Relaxed structures from a DFT study of these cases:
- B on Si's site with added H near the interface of Si4O5N2 on Si(001)
- B on Si's site near the interface of Si4O5N2 on Si(001)

They can include metastable forms and reference structures, such as a clean host or a free molecule. Learned potentials proposed many of the starting structures, and made any amorphous part.

A periodic cell (BH7N22O54Si153, charge +2), relaxed in r2SCAN:
237
Lattice="11.5491 0 0 0 11.5491 0 -0.5436 -0.5228 28.8671" pbc="T T T"
O 10.914 7.296 0.153
O 3.315 11.335 0.327
O 0.409 11.36 0.303
Si 10.314 11.418 0.499
Si 9.301 3.845 0.569
O 5.157 6.03 0.595
Si 4.956 11.256 0.622
Si 2.199 3.563 0.662
Si 4.584 7.543 0.656
Si 5.198 3.285 0.829
Si 9.474 7.454 0.997
Si 2.283 7.604 1.017
Si 1.858 11.362 1.123
Si 9.571 1.794 1.811
O 5.564 8.08 1.845
Si 5.481 5.242 2.037
Si 1.802 5.54 2.023
Si 9.565 9.586 1.962
Si 5.498 1.461 2.14
Si 1.847 1.835 2.243
Si 9.389 5.524 2.225
Si 5.547 9.672 2.287
Si 1.832 9.437 2.388
Si 7.596 1.733 3.263
Si 11.361 1.872 3.414
Si 7.402 5.616 3.413
Si 11.413 5.574 3.425
Si 7.63 9.668 3.391
Si 3.66 5.573 3.503
Si 11.349 9.473 3.519
Si 3.712 1.736 3.634
Si 3.706 9.585 3.745
Si 7.511 3.665 4.734
Si 7.511 7.625 4.699
Si 11.371 -0.082 4.793
Si 7.597 -0.048 4.823
Si 11.367 7.514 4.811
Si 3.712 3.702 4.916
Si 11.39 3.721 4.858
Si 3.712 7.528 4.87
Si 3.66 -0.082 5.064
Si 9.418 7.553 6.131
Si 5.68 -0.097 6.234
Si 9.485 -0.079 6.206
Si 1.76 3.705 6.233
Si 5.659 3.695 6.214
Si 9.428 3.724 6.162
Si 1.75 7.554 6.18
Si 5.655 7.574 6.179
Si 1.682 -0.09 6.259
Si 5.661 5.649 7.55
Si 9.432 5.655 7.537
Si 1.725 9.493 7.53
Si 5.631 9.498 7.549
Si 9.456 9.497 7.508
Si 1.742 1.81 7.615
Si 5.645 1.802 7.607
Si 9.467 1.83 7.583
Si 1.761 5.653 7.571
Si 3.698 1.79 8.928
Si 3.713 5.66 8.913
Si 7.548 5.659 8.947
Si 11.371 5.664 8.915
Si 3.664 9.518 8.867
Si 7.551 9.507 8.908
Si 11.373 9.511 8.895
Si -0.164 1.813 8.962
Si 7.556 1.814 8.972
Si -0.15 -0.135 10.3
Si 3.679 -0.142 10.272
Si 7.537 -0.134 10.3
Si -0.151 3.741 10.289
Si 3.703 3.717 10.27
Si 7.524 3.754 10.323
Si -0.152 7.617 10.263
Si 3.68 7.62 10.253
Si 7.537 7.6 10.285
Si 5.588 -0.115 11.642
Si 1.788 3.7 11.639
Si 9.48 3.692 11.632
Si 9.487 7.633 11.619
Si 5.593 7.687 11.627
Si 1.788 -0.14 11.677
Si 9.473 -0.124 11.653
Si 5.588 3.765 11.681
Si 1.764 7.591 11.651
Si 9.499 5.673 12.875
Si 1.748 1.789 13.043
Si 5.576 1.796 13.002
Si 9.446 1.783 13.024
Si 1.778 5.632 12.974
Si 5.491 5.778 12.951
Si 9.446 9.52 13.043
Si 1.855 9.49 13.069
Si 5.663 9.573 13.084
Si 7.528 5.811 14.069
Si -0.146 5.405 14.307
Si -0.197 1.685 14.403
Si 7.498 1.759 14.355
Si 3.679 1.881 14.397
Si -0.116 9.465 14.363
Si 3.611 5.784 14.454
Si 3.782 9.558 14.507
Si 7.587 9.666 14.515
Si 7.326 3.877 15.283
Si 11.237 7.408 15.388
Si 7.582 7.594 15.592
Si -0.208 -0.238 15.808
Si 3.737 -0.01 15.781
Si 11.246 3.53 15.838
Si 3.621 3.825 15.763
Si 7.651 0.035 16.032
Si 3.855 7.685 15.996
Si 9.046 3.85 16.752
Si 5.635 4.453 16.812
Si 9.492 7.086 16.832
Si 5.866 6.804 16.948
Si 1.736 0.147 17.002
H 1.685 1.64 17.068
Si 1.673 4.109 17.061
Si 5.601 0.047 17.228
H 1.51 5.584 17.212
N 9.275 5.427 17.405
Si 9.668 -0.069 17.494
B 2.769 8.134 17.681
O 8.302 2.76 17.799
O 1.463 7.97 18.002
O 5.409 10.135 18.055
N 5.642 1.352 18.429
O 6.051 3.964 18.361
O 10.236 1.082 18.548
O 6.277 6.958 18.527
N 9.853 7.59 18.468
O 9.478 10.183 18.462
Si 6.899 2.602 18.628
O 1.995 3.53 18.559
Si 9.694 5.942 18.961
O 3.322 8.66 19.005
Si 1.834 -0.07 19.343
Si 4.461 9.945 19.35
O 11.095 5.296 19.45
Si 9.39 8.897 19.448
N 3.561 -0.157 19.553
Si 1.585 8.374 19.622
Si 4.543 1.282 19.802
Si 7.137 6.994 19.907
N 1.033 1.409 19.99
N 7.803 8.599 20.009
Si 10.847 1.282 20.057
O 7.396 2.276 20.122
Si 1.924 2.952 20.063
N 8.473 5.857 20.124
N 1.176 9.962 20.076
O 1.276 7.048 20.503
N 3.477 2.446 20.6
O 5.335 9.523 20.628
O 7.475 11.167 20.744
Si 0.395 5.593 20.798
O 10.389 8.988 20.784
O 10.558 -0.051 20.918
O 10.151 2.473 20.905
H 6.128 6.769 20.941
O 1.333 4.241 20.965
Si 6.943 9.663 21.016
Si 7.044 1.117 21.229
Si -0.128 10.181 21.237
N 5.364 1.079 21.344
Si 8.991 5.599 21.748
N 10.74 5.832 22.019
H 2.927 0.422 22.093
Si 3.884 1.532 22.099
O 8.597 4.106 22.227
Si 9.244 2.628 22.276
O 8.022 1.558 22.434
O 8.074 6.682 22.525
O 7.189 9.224 22.558
O 0.56 10.375 22.681
Si 7.182 7.777 23.313
O 5.605 7.363 23.37
O 3.946 2.01 23.646
O 10.169 2.433 23.57
Si 10.956 6.15 23.72
H 1.145 4.615 23.803
O 10.811 7.74 24.046
Si 1.017 10.888 24.196
H 7.056 4.363 24.346
N 0.855 5.446 24.304
O 3.214 8.083 24.336
O 2.525 -0.083 24.389
O 9.62 5.533 24.424
O 0.06 0.556 24.625
Si 4.687 7.491 24.703
Si 3.588 1.025 24.941
N 7.822 7.744 24.897
Si 10.49 1.665 24.958
N 0.873 9.476 25.131
N 7.091 4.953 25.164
Si 8.37 6.079 25.314
Si 10.899 8.746 25.332
O 4.929 0.268 25.427
O 4.576 6.017 25.401
O 9.784 9.91 25.409
O 9.214 0.917 25.61
Si 2.193 8.495 25.552
N 5.372 8.616 25.812
O 11.017 2.788 25.976
Si 1.345 5.538 25.968
Si 7.053 8.829 26.023
N 7.276 10.55 26.017
O 3.03 1.943 26.144
Si 5.723 5.138 26.179
O 1.801 7.067 26.21
Si 8.904 11.006 26.242
O 2.468 4.454 26.391
Si 5.945 -0.08 26.662
O 10.874 7.901 26.7
O 2.956 9.373 26.66
N 5.096 3.663 26.798
N 8.866 6.15 26.933
Si 3.402 3.283 27.022
N 0.002 5.25 27.011
Si 4.456 9.102 27.173
O 6.505 1.297 27.31
Si -0.393 3.612 27.356
O 6.292 6.031 27.42
Si 10.455 6.504 27.42
O 7.458 8.377 27.536
O 9.239 10.993 27.831
Si 6.082 2.75 27.934
Si 7.625 6.794 27.944
N 5.105 10.539 27.88
O 0.718 2.828 28.215
O 4.389 7.891 28.222
O 9.879 3.591 28.31
O 7.426 3.455 28.491
H 1.211 7.332 28.534
N 3.19 2.989 28.737

A periodic cell (BH7N22O54Si153), relaxed in r2SCAN:
237
Lattice="11.5491 0 0 0 11.5491 0 -0.5436 -0.5228 28.8671" pbc="T T T"
O 10.901 7.296 0.156
O 3.297 11.328 0.313
O 0.391 11.357 0.291
Si 10.296 11.418 0.496
Si 9.291 3.844 0.581
O 5.14 6.025 0.588
Si 4.564 7.536 0.649
Si 4.939 11.249 0.622
Si 2.191 3.556 0.65
Si 5.196 3.284 0.83
Si 9.458 7.452 1.001
Si 2.263 7.597 1.012
Si 1.84 11.357 1.115
Si 9.553 1.79 1.813
O 5.549 8.077 1.83
Si 5.462 5.241 2.037
Si 1.78 5.531 2.012
Si 9.543 9.586 1.96
Si 5.48 1.455 2.134
Si 1.829 1.83 2.231
Si 9.363 5.524 2.232
Si 5.525 9.666 2.286
Si 1.808 9.432 2.377
Si 7.575 1.728 3.266
Si 11.345 1.867 3.414
Si 7.376 5.617 3.42
Si 11.393 5.569 3.425
Si 7.607 9.664 3.391
Si 3.635 5.568 3.498
Si 11.329 9.468 3.517
Si 3.689 1.732 3.628
Si 3.679 9.576 3.737
Si 7.486 3.662 4.736
Si 7.487 7.622 4.707
Si 7.573 -0.054 4.824
Si 11.35 -0.087 4.794
Si 11.345 7.51 4.812
Si 3.686 3.698 4.909
Si 11.368 3.716 4.86
Si 3.687 7.522 4.868
Si 3.631 -0.091 5.051
Si 9.396 7.549 6.138
Si 5.646 -0.106 6.225
Si 9.462 -0.085 6.208
Si 1.737 3.7 6.236
Si 5.628 3.691 6.212
Si 9.404 3.72 6.166
Si 1.727 7.55 6.185
Si 5.626 7.57 6.182
Si 1.661 -0.096 6.26
Si 9.408 5.649 7.546
Si 1.701 9.49 7.536
Si 5.604 9.495 7.55
Si 9.432 9.493 7.517
Si 1.718 1.804 7.618
Si 5.607 1.791 7.591
Si 9.437 1.823 7.585
Si 1.737 5.647 7.578
Si 5.635 5.644 7.553
Si 3.673 1.786 8.935
Si 3.688 5.659 8.921
Si 11.348 5.661 8.926
Si 3.641 9.514 8.874
Si 7.52 9.502 8.912
Si 11.351 9.504 8.905
Si 7.506 1.806 8.95
Si 11.359 1.81 8.963
Si 7.517 5.654 8.952
Si -0.178 -0.137 10.304
Si 3.654 -0.146 10.283
Si 7.506 -0.129 10.295
Si -0.179 3.732 10.297
Si 3.677 3.714 10.281
Si 7.492 3.726 10.304
Si -0.18 7.611 10.281
Si 3.649 7.62 10.266
Si 7.515 7.597 10.293
Si 9.435 -0.13 11.642
Si 9.431 3.686 11.613
Si 9.451 7.623 11.63
Si 5.565 7.682 11.633
Si 1.761 -0.155 11.686
Si 5.564 -0.128 11.656
Si 1.762 3.711 11.652
Si 5.569 3.766 11.685
Si 1.741 7.589 11.671
Si 9.487 5.637 12.859
Si 1.735 1.784 13.037
Si 5.566 1.794 13.008
Si 9.443 1.779 13.011
Si 1.713 5.631 13.003
Si 5.473 5.777 12.967
Si 9.443 9.536 13.036
Si 1.774 9.491 13.101
Si 5.626 9.559 13.112
Si 7.523 5.825 14.056
Si -0.235 5.537 14.314
Si -0.2 1.69 14.405
Si 7.5 1.768 14.352
Si 3.668 1.877 14.403
Si -0.204 9.345 14.382
Si 3.578 5.793 14.456
Si 3.725 9.533 14.52
Si 7.577 9.634 14.504
Si 7.354 3.891 15.279
Si 0.162 7.41 15.621
Si 7.69 7.577 15.622
Si -0.205 -0.282 15.754
Si 3.73 -0.024 15.786
Si -0.273 3.584 15.779
Si 3.637 3.829 15.76
Si 7.661 0.025 16.009
Si 3.825 7.662 16.024
Si 9.103 3.878 16.729
Si 9.714 7.115 16.733
Si 5.66 4.479 16.797
Si 5.901 6.839 16.914
Si 1.716 0.119 16.996
H 1.651 1.61 17.086
Si 1.693 4.113 17.058
Si 5.618 0.053 17.212
H 1.59 5.572 17.295
N 9.366 5.451 17.372
Si 9.703 -0.058 17.459
O 8.34 2.797 17.794
B 2.797 8.097 17.751
O 1.522 7.911 18.146
O 5.444 10.152 18.07
N 5.669 1.367 18.418
O 6.069 3.98 18.356
N 9.9 7.619 18.442
O 10.268 1.097 18.529
O 6.287 6.969 18.517
O 9.508 10.22 18.467
Si 6.931 2.624 18.602
O 2.005 3.485 18.552
Si 9.739 5.985 18.918
O 3.382 8.667 19.081
Si 1.858 -0.075 19.344
Si 9.429 8.909 19.413
Si 4.499 9.962 19.362
O 11.138 5.349 19.46
N 3.589 -0.141 19.555
Si 1.665 8.372 19.724
Si 4.57 1.3 19.782
Si 7.173 7.013 19.867
Si 10.871 1.286 20.033
N 1.057 1.4 20.008
N 7.84 8.616 19.991
O 7.426 2.286 20.103
Si 1.939 2.946 20.06
N 8.514 5.88 20.095
N 1.229 9.966 20.137
N 3.497 2.452 20.604
O 1.336 7.058 20.627
O 5.376 9.559 20.649
O 7.52 -0.369 20.754
Si 0.429 5.606 20.812
O 10.407 9 20.781
O 10.572 -0.04 20.906
O 10.18 2.48 20.894
H 6.187 6.79 20.927
O 1.353 4.24 20.97
Si 6.989 9.672 21.003
Si 7.072 1.132 21.206
Si -0.119 10.192 21.235
N 5.394 1.096 21.332
Si 9.014 5.606 21.712
N 10.756 5.828 22.027
H 2.972 0.405 22.093
Si 3.912 1.531 22.082
O 8.624 4.115 22.209
Si 9.268 2.636 22.252
O 8.04 1.576 22.423
O 8.098 6.664 22.534
O 7.228 9.219 22.55
O 0.522 10.397 22.707
Si 7.202 7.771 23.293
O 5.618 7.369 23.361
O 3.958 2.006 23.638
O 10.184 2.428 23.557
Si 10.958 6.142 23.719
H 1.201 4.655 23.777
O 10.811 7.732 24.056
Si 1.003 10.898 24.206
H 7.061 4.369 24.332
N 0.86 5.445 24.31
O 3.217 8.075 24.329
O 2.515 -0.077 24.387
O 9.636 5.524 24.445
O 0.063 0.567 24.676
Si 4.694 7.488 24.689
Si 3.587 1.028 24.928
N 7.825 7.739 24.891
Si 10.474 1.672 24.955
N 0.872 9.476 25.135
N 7.097 4.947 25.16
Si 8.376 6.076 25.31
Si 10.898 8.744 25.334
O 4.918 0.259 25.425
O 4.583 6.01 25.384
O 9.783 9.909 25.411
Si 2.193 8.494 25.543
O 9.192 0.914 25.587
N 5.371 8.607 25.807
O 10.957 2.803 25.987
Si 1.345 5.54 25.971
Si 7.053 8.822 26.013
N 7.267 10.543 26.011
O 3.03 1.95 26.13
Si 5.726 5.132 26.17
O 1.802 7.07 26.211
Si 8.894 11.006 26.234
O 2.473 4.462 26.394
O 2.961 9.376 26.645
Si 5.934 -0.091 26.66
O 10.869 7.906 26.708
N 5.096 3.659 26.793
N 8.863 6.149 26.933
Si 3.401 3.282 27.02
N 0.002 5.255 27.013
Si 4.454 9.093 27.168
O 6.49 1.288 27.306
Si -0.402 3.619 27.363
O 6.289 6.027 27.412
Si 10.45 6.506 27.424
O 7.454 8.373 27.528
O 9.225 11.004 27.823
Si 6.081 2.745 27.933
Si 7.621 6.791 27.942
N 5.099 10.527 27.879
O 0.731 2.823 28.183
O 4.37 7.875 28.206
O 9.904 3.615 28.36
O 7.443 3.44 28.459
H 1.2 7.324 28.524
N 3.19 2.983 28.731

A periodic cell (BH7N22O54Si153, charge +2), relaxed in r2SCAN:
237
Lattice="11.5491 0 0 0 11.5491 0 -0.5436 -0.5228 28.8671" pbc="T T T"
O 10.924 7.296 0.161
O 3.313 11.326 0.322
O 0.405 11.352 0.298
Si 10.311 11.42 0.493
Si 9.307 3.845 0.564
O 5.162 6.026 0.589
Si 4.954 11.253 0.623
Si 2.206 3.559 0.655
Si 4.58 7.536 0.65
Si 5.207 3.284 0.825
Si 9.479 7.447 1
Si 2.278 7.589 1.006
Si 1.855 11.352 1.116
Si 9.566 1.789 1.805
O 5.552 8.07 1.847
Si 5.479 5.237 2.032
Si 1.796 5.528 2.014
Si 9.556 9.581 1.951
Si 5.49 1.457 2.135
Si 1.842 1.826 2.231
Si 9.385 5.516 2.224
Si 5.537 9.664 2.284
Si 1.821 9.422 2.373
Si 7.588 1.72 3.257
Si 11.354 1.858 3.406
Si 7.395 5.606 3.41
Si 11.408 5.558 3.42
Si 7.621 9.653 3.382
Si 3.651 5.561 3.496
Si 11.339 9.456 3.506
Si 3.701 1.724 3.628
Si 3.689 9.568 3.735
Si 7.496 3.65 4.725
Si 7.498 7.611 4.693
Si 7.581 -0.066 4.812
Si 11.354 7.498 4.801
Si 11.358 11.448 4.779
Si 3.696 3.688 4.907
Si 11.376 3.704 4.852
Si 3.695 7.512 4.863
Si 3.639 11.448 5.05
Si 9.405 7.53 6.123
Si 1.662 -0.113 6.248
Si 9.47 -0.106 6.192
Si 1.742 3.684 6.228
Si 5.641 3.675 6.204
Si 9.41 3.702 6.154
Si 1.732 7.533 6.174
Si 5.637 7.554 6.17
Si 5.657 11.425 6.216
Si 5.642 5.628 7.54
Si 9.41 5.632 7.531
Si 1.702 9.472 7.524
Si 5.611 9.475 7.539
Si 9.436 9.471 7.499
Si 1.716 1.784 7.605
Si 5.619 1.772 7.583
Si 9.442 1.799 7.567
Si 1.738 5.631 7.567
Si 3.673 1.761 8.909
Si 7.522 1.77 8.942
Si 11.355 1.786 8.949
Si 3.691 5.636 8.903
Si 7.524 5.633 8.941
Si 11.346 5.635 8.913
Si 3.642 9.493 8.856
Si 7.529 9.472 8.898
Si 11.349 9.483 8.89
Si 3.653 7.597 10.244
Si -0.187 -0.161 10.292
Si 3.655 -0.166 10.259
Si 7.511 -0.171 10.287
Si -0.188 3.705 10.284
Si 3.678 3.685 10.252
Si 7.499 3.698 10.281
Si -0.187 7.588 10.263
Si 7.512 7.572 10.289
Si 5.562 -0.17 11.632
Si 9.435 -0.159 11.649
Si 9.424 3.649 11.607
Si 1.761 3.668 11.621
Si 5.573 3.707 11.643
Si 1.736 7.563 11.639
Si 5.557 7.65 11.624
Si 9.455 7.6 11.627
Si 1.758 -0.165 11.655
Si 9.447 5.611 12.853
Si 5.478 5.705 12.905
Si 5.584 1.745 12.976
Si 9.404 1.75 13.02
Si 1.74 1.759 13.029
Si 1.741 5.596 12.956
Si 1.81 9.471 13.051
Si 5.616 9.532 13.101
Si 9.409 9.5 13.056
Si 7.483 5.786 14.058
Si -0.215 5.408 14.247
Si -0.155 9.484 14.344
Si -0.215 1.686 14.371
Si 7.468 1.729 14.383
Si 3.694 1.794 14.364
Si 3.605 5.701 14.391
Si 3.707 9.496 14.511
Si 7.54 9.643 14.525
Si 7.298 3.865 15.288
Si 11.194 7.409 15.385
Si 7.475 7.566 15.595
Si 3.674 3.742 15.725
Si -0.217 -0.214 15.813
Si 3.756 -0.065 15.813
Si 11.179 3.548 15.8
Si 3.727 7.549 15.939
Si 7.615 0.001 16.067
H 1.051 7.113 16.176
Si 9.007 3.862 16.772
Si 5.625 4.452 16.843
Si 9.4 7.094 16.82
Si 1.748 0.095 17.013
H 1.702 1.726 16.97
Si 1.708 3.393 16.962
Si 5.764 6.812 17.005
B 1.974 7.654 16.967
Si 5.589 -0.019 17.333
N 9.257 5.432 17.417
Si 9.662 -0.033 17.501
O 8.288 2.754 17.802
O 1.441 8.049 18.089
O 5.366 10.123 18.208
O 6.043 3.966 18.382
N 9.793 7.63 18.428
O 10.252 1.123 18.538
N 5.645 1.359 18.453
O 1.967 3.634 18.543
O 6.298 6.979 18.539
O 9.483 10.226 18.466
Si 6.895 2.604 18.648
Si 9.696 5.992 18.96
Si 1.856 -0.024 19.397
O 11.125 5.402 19.431
Si 9.392 8.934 19.444
N 3.566 -0.095 19.617
O 3.431 8.681 19.551
Si 4.45 9.955 19.564
Si 1.826 8.438 19.674
Si 4.551 1.326 19.831
Si 7.144 7.061 19.932
N 1.043 1.484 19.961
N 7.807 8.667 20.031
N 1.181 10.017 20.039
Si 10.854 1.324 20.057
O 7.406 2.325 20.141
Si 1.933 3.024 20.076
N 8.488 5.92 20.134
O 1.333 7.112 20.514
N 3.491 2.523 20.601
O 7.57 -0.294 20.812
Si 0.434 5.701 20.783
O 10.395 9.021 20.766
O 5.426 9.714 20.819
O 10.595 -0.01 20.916
O 10.15 2.51 20.902
O 1.348 4.317 20.942
H 6.135 6.836 20.964
Si 7.032 9.753 21.095
Si -0.102 10.201 21.205
Si 7.062 1.186 21.271
N 5.378 1.154 21.369
Si 9.027 5.659 21.75
N 10.773 5.889 22.012
H 2.914 0.52 22.102
Si 3.896 1.608 22.119
O 8.638 4.167 22.229
Si 9.267 2.686 22.288
O 8.016 1.658 22.481
O 8.111 6.73 22.536
O 7.332 9.289 22.621
O 0.577 10.382 22.663
Si 7.241 7.83 23.338
O 5.656 7.443 23.365
O 10.209 2.464 23.563
O 3.962 2.054 23.673
Si 10.982 6.178 23.719
H 1.187 4.654 23.782
O 10.826 7.762 24.056
Si 1.029 10.899 24.178
H 7.087 4.375 24.336
N 0.876 5.465 24.302
O 3.242 8.102 24.33
O 2.536 -0.061 24.372
O 9.648 5.553 24.424
O 0.07 0.565 24.612
Si 4.72 7.518 24.691
Si 3.596 1.04 24.946
Si 10.506 1.679 24.949
N 7.854 7.754 24.928
N 0.893 9.492 25.125
N 7.12 4.957 25.161
Si 8.396 6.085 25.32
Si 10.918 8.764 25.343
O 4.934 0.273 25.429
O 4.612 6.029 25.364
O 9.805 9.928 25.42
Si 2.214 8.508 25.542
O 9.221 0.931 25.587
N 5.393 8.622 25.825
O 11.02 2.796 25.978
Si 1.362 5.553 25.966
Si 7.073 8.836 26.046
N 7.287 10.557 26.024
O 3.035 1.949 26.154
Si 5.742 5.146 26.162
O 1.818 7.082 26.203
Si 8.914 11.025 26.236
O 2.488 4.47 26.388
Si 5.951 -0.077 26.664
O 10.889 7.916 26.711
O 2.973 9.386 26.654
N 5.107 3.674 26.791
N 8.885 6.15 26.941
Si 3.413 3.294 27.021
N 0.019 5.26 27.01
Si 4.467 9.106 27.176
O 6.51 1.303 27.306
Si -0.38 3.622 27.355
O 6.303 6.039 27.408
Si 10.472 6.514 27.425
O 7.473 8.382 27.558
O 9.243 11.024 27.827
Si 6.092 2.758 27.926
Si 7.637 6.792 27.946
N 5.114 10.542 27.886
O 0.736 2.83 28.2
O 4.387 7.893 28.223
O 9.903 3.6 28.325
O 7.442 3.459 28.474
H 1.214 7.317 28.52
N 3.201 2.995 28.736

A periodic cell (BH7N22O54Si153, charge +2), relaxed in r2SCAN:
237
Lattice="11.5491 0 0 0 11.5491 0 -0.5436 -0.5228 28.8671" pbc="T T T"
O 10.917 7.294 0.151
O 0.399 11.35 0.326
O 3.311 11.33 0.354
Si 10.302 11.424 0.491
Si 2.2 3.558 0.642
Si 9.301 3.849 0.556
O 5.161 6.024 0.602
Si 4.958 11.26 0.618
Si 4.586 7.537 0.65
Si 5.199 3.282 0.809
Si 9.472 7.444 0.982
Si 2.282 7.587 1.006
Si 1.849 11.353 1.13
Si 9.561 1.794 1.818
O 5.561 8.077 1.845
Si 5.479 5.232 2.039
Si 1.797 5.527 2.031
Si 9.547 9.575 1.959
Si 5.495 1.466 2.144
Si 9.384 5.52 2.227
Si 1.837 1.837 2.25
Si 5.538 9.662 2.301
Si 1.819 9.409 2.39
Si 7.59 1.72 3.271
Si 11.35 1.86 3.416
Si 7.398 5.599 3.416
Si 11.404 5.553 3.424
Si 7.621 9.654 3.398
Si 3.652 5.547 3.505
Si 11.331 9.462 3.511
Si 3.703 1.72 3.633
Si 3.684 9.561 3.748
Si 7.499 3.651 4.744
Si 7.5 7.606 4.706
Si 7.586 -0.067 4.831
Si 11.359 7.496 4.812
Si 11.361 11.445 4.8
Si 3.698 3.681 4.929
Si 11.375 3.706 4.872
Si 3.702 7.499 4.88
Si 3.647 11.439 5.068
Si 9.407 7.53 6.132
Si 9.471 -0.105 6.209
Si 1.744 3.68 6.243
Si 5.646 3.67 6.222
Si 9.413 3.701 6.172
Si 1.736 7.532 6.185
Si 5.643 7.551 6.184
Si 5.665 11.426 6.237
Si 1.666 -0.113 6.265
Si 9.419 5.632 7.543
Si 1.715 9.466 7.542
Si 9.445 9.469 7.513
Si 1.723 1.783 7.626
Si 5.629 1.772 7.61
Si 9.45 1.798 7.584
Si 1.743 5.627 7.582
Si 5.644 5.625 7.558
Si 5.62 9.471 7.557
Si 3.681 1.755 8.93
Si 3.696 5.636 8.918
Si 11.351 5.638 8.927
Si 3.653 9.487 8.876
Si 7.538 9.472 8.913
Si 11.354 9.479 8.903
Si 7.537 1.77 8.966
Si 11.357 1.782 8.965
Si 7.532 5.636 8.953
Si -0.177 -0.165 10.303
Si 3.662 -0.173 10.28
Si 7.526 -0.173 10.305
Si -0.179 3.704 10.294
Si 3.684 3.684 10.264
Si 7.523 3.705 10.298
Si -0.173 7.584 10.278
Si 3.658 7.589 10.264
Si 7.527 7.571 10.301
Si 5.574 -0.182 11.648
Si 1.765 3.665 11.631
Si 5.59 3.707 11.648
Si 9.447 3.671 11.642
Si 9.466 7.604 11.648
Si 5.572 7.651 11.637
Si 1.758 -0.181 11.672
Si 9.449 -0.174 11.668
Si 1.744 7.564 11.668
Si 9.507 5.632 12.899
Si 5.496 5.7 12.906
Si 1.746 1.749 13.029
Si 5.59 1.744 12.977
Si 9.419 1.747 13.021
Si 1.751 5.583 12.963
Si 1.802 9.471 13.084
Si 5.606 9.523 13.12
Si 9.45 9.494 13.084
Si 7.51 5.802 14.066
Si -0.166 5.5 14.331
Si -0.206 1.677 14.383
Si 7.48 1.727 14.384
Si 3.699 1.784 14.373
Si 3.625 5.714 14.385
Si -0.154 9.386 14.416
Si 3.7 9.439 14.542
Si 7.551 9.624 14.525
Si 7.298 3.869 15.276
Si 0.051 7.398 15.649
Si 7.516 7.562 15.619
Si 3.683 3.744 15.702
Si -0.2 -0.238 15.794
Si 3.75 -0.09 15.8
Si 11.202 3.562 15.772
Si 3.538 7.511 15.955
Si 7.619 -0.008 16.061
Si 9.025 3.866 16.753
Si 5.625 4.474 16.826
Si 9.541 7.105 16.772
H 1.715 1.736 16.942
Si 1.747 0.108 17.015
Si 1.717 3.439 16.958
Si 5.692 6.851 16.963
B 1.642 7.291 17.001
Si 5.579 -0.022 17.327
N 9.276 5.438 17.375
H 1.725 6.114 17.361
Si 9.683 -0.038 17.491
O 8.293 2.766 17.784
O 1.387 8.258 18.019
O 5.354 10.127 18.204
N 5.643 1.364 18.439
O 6.048 3.974 18.359
N 9.789 7.622 18.424
O 10.25 1.121 18.536
O 1.994 3.611 18.538
O 6.254 6.988 18.505
O 9.484 10.223 18.451
Si 6.896 2.611 18.627
Si 9.668 5.988 18.934
Si 1.844 -0.021 19.398
O 11.072 5.358 19.429
Si 9.393 8.93 19.428
N 3.559 -0.087 19.608
Si 1.777 8.45 19.567
O 3.404 8.684 19.565
Si 4.422 9.944 19.555
Si 4.545 1.327 19.817
Si 7.113 7.07 19.885
N 1.036 1.493 19.967
N 7.798 8.667 20.004
Si 10.852 1.329 20.054
O 7.407 2.327 20.121
Si 1.928 3.028 20.073
N 8.451 5.917 20.106
N 1.17 10.046 20.05
O 1.296 7.117 20.455
N 3.487 2.524 20.605
Si 0.423 5.716 20.735
O 7.568 -0.294 20.798
O 10.375 9.038 20.764
O 5.417 9.719 20.805
O 10.582 0.009 20.934
O 10.144 2.521 20.892
O 1.34 4.33 20.926
H 6.121 6.855 20.937
Si 7.022 9.752 21.064
Si 7.061 1.187 21.249
Si -0.11 10.213 21.192
N 5.378 1.158 21.359
Si 9.013 5.66 21.712
N 10.759 5.899 21.988
H 2.921 0.511 22.106
Si 3.895 1.606 22.103
O 8.633 4.174 22.224
Si 9.258 2.69 22.269
O 8.008 1.662 22.466
O 8.104 6.714 22.54
O 7.323 9.285 22.598
O 0.544 10.38 22.674
Si 7.235 7.83 23.311
O 5.647 7.443 23.364
O 10.192 2.463 23.557
O 3.96 2.049 23.669
H 1.294 4.776 23.704
Si 10.97 6.182 23.686
O 10.805 7.766 24.047
Si 1.014 10.896 24.167
H 7.069 4.397 24.314
N 0.864 5.479 24.293
O 3.232 8.104 24.34
O 2.524 -0.067 24.377
O 9.658 5.553 24.434
O 0.064 0.564 24.628
Si 4.712 7.523 24.681
Si 3.586 1.036 24.929
Si 10.495 1.679 24.934
N 7.843 7.757 24.914
N 0.884 9.492 25.131
N 7.116 4.957 25.155
Si 8.394 6.091 25.298
Si 10.909 8.762 25.328
O 4.92 0.269 25.434
O 4.604 6.035 25.365
O 9.795 9.925 25.426
Si 2.201 8.509 25.547
O 9.212 0.936 25.592
N 5.386 8.625 25.824
Si 1.352 5.558 25.948
O 11.006 2.791 25.978
Si 7.069 8.836 26.031
N 7.282 10.559 26.029
O 3.033 1.945 26.15
Si 5.739 5.152 26.151
O 1.818 7.081 26.22
Si 8.909 11.029 26.23
O 2.477 4.473 26.385
Si 5.945 -0.076 26.656
O 10.88 7.917 26.705
O 2.962 9.382 26.668
N 5.1 3.679 26.787
N 8.873 6.151 26.93
Si 3.406 3.294 26.999
N 0.011 5.261 27
Si 4.46 9.105 27.17
O 6.503 1.302 27.308
Si -0.392 3.626 27.339
O 6.292 6.033 27.413
Si 10.461 6.515 27.407
O 7.463 8.383 27.551
O 9.242 11.03 27.829
Si 6.085 2.76 27.911
Si 7.629 6.793 27.928
N 5.106 10.544 27.889
O 0.718 2.836 28.204
O 4.389 7.901 28.232
O 9.896 3.605 28.324
O 7.429 3.458 28.483
H 1.208 7.315 28.525
N 3.193 2.994 28.729
